| compound | symmetry | system | theory | remark | result |
|---|---|---|---|---|---|
| wurtzite AlN | P63mc | B on Al's site next to Hf on Al's site, charge 0, spin 1/2, about C1 symmetry, nucleus: Hf with 5 N at 2.06 to 2.82 Å, part of the defect and with the most spin | r2SCAN on HSE06 geometries | hardly checked against measurements for such a metal; the orbital term is left out, and may be large; the isotropic part lacks core polarization | isotropic hyperfine coupling constant of ¹⁷⁷Hf 62.4 MHz; ¹⁷⁷Hf dipolar HFC A_dip (A∥ = A_iso + 2A_dip) 9.41 MHz |
| 4H-SiC | P63mc | Ge on Si's site next to Si on C's site, on the hexagonal site of Si and the quasi-cubic site of C, net spin 1 μB at charge +1 and 0 μB at charge 0 | HSE06 hybrid DFT | the same atoms are lower as another defect; such values missed their lab check | E_rel (q = +1, from the q = 0 geometry) 0.30 eV; S (q = +1, from the q = 0 geometry) 4.5; ħω_eff, charge state q = +1, along the +1/0 configuration coordinate 56 meV; E_rel (q = 0, from the q = +1 geometry) 0.36 eV; S (q = 0, from the q = +1 geometry) 5.0; ħω_eff, charge state q = 0, along the +1/0 configuration coordinate 64 meV |